Simulation summary

We ran PET-OMat-S (machine-learned potential) on monoclinic BiSb3Te6 [C2/m, #12] (C2/m atomic arrangement with 37% mixed pairs) and found that its ΔE relative to the Imm2 configuration is -0.401 meV per atom. We ran WC on monoclinic TiMoTaC3 [C2/c, #15] (remark: doubtful: it includes the strain energy of another functional's geometry) and found that its ΔE relative to the Imm2 configuration is -0.429 meV per atom. We ran HSEsol on triclinic Nb2W2CN2 [P1, #1] (remark: doubtful: it includes the strain energy of another functional's geometry) and found that its ΔE relative to the Imm2 configuration is -19.53 meV per atom. When monoclinic PbSnMgTe3 [C2/m, #12] (C2 atomic arrangement with 57% mixed pairs) is calculated with rVV10 (remark: doubtful: it includes the strain energy of another functional's geometry), the ΔE relative to the Imm2 configuration is -6.861 meV per atom.